According to r²SCAN ΔSCF on r²SCAN+rVV10 geometries, a surface Ti atom (bonded to 2 F and 4 O, and to O of the adsorbate; 1.5 Å below the adsorbate-free surface's top heavy atom) beside intact adsorbed HCOOH on fluorinated anatase TiO2 (101), terminal F density 5.2 nm⁻², bridging F density 5.2 nm⁻² (coverage 0.86 per nm²) (remark: its lab check passed, but had no case like this; its calibration, in a metal, may not carry over; functionals disagree widely; less sure for a transition metal in a compound) has an E_B(Ti 2p3/2) (adsorbate-free surface E_vac = 0, calibrated to one experimental line) of 465.90 eV. At the RPBE ΔSCF on r²SCAN+rVV10 geometries level, a surface Ti atom (bonded to 8 Si, and to Cl of the adsorbate; 0.1 Å above the adsorbate-free surface's top heavy atom; one of 2 alike) beside intact adsorbed MoCl5 on bare C54-TiSi2(001) (coverage 0.64 per nm²) (remark: its lab check passed, but had no case like this; the thin slab distorts; the surface is metastable, as it has a lower form; its calibration, in a metal, may not carry over; at best metastable, as a reacted form is lower) shows a Ti 2p3/2 binding energy (referenced to the Fermi level, calibrated to one measured line) of 453.96 eV. At the PBEsol ΔSCF on r²SCAN+rVV10 geometries level, a surface Ti atom (bonded to H and 5 N; 0.1 Å below the adsorbate-free surface's top heavy atom) beside intact adsorbed AlHMe2 on bare TiN (100) substrate (coverage 0.86 per nm²) (remark: its lab check passed, but had no case like this; its calibration, in a metal, may not carry over) shows a Ti 2p3/2 binding energy (referenced to the Fermi level, calibrated to one measured line) of 454.73 eV. At the RPBE ΔSCF on r²SCAN+rVV10 geometries level, a Ti atom (bonded to 4 Br, and to 4 Ir of the surface) of intact adsorbed TiBr4 on bare Ir(111) surface (coverage 0.98 per nm²) (remark: its lab check passed, but had no case like this; its calibration, in a metal, may not carry over; less sure for a transition metal in a compound) shows a Ti 2p3/2 binding energy (referenced to the Fermi level, calibrated to one measured line) of 454.99 eV.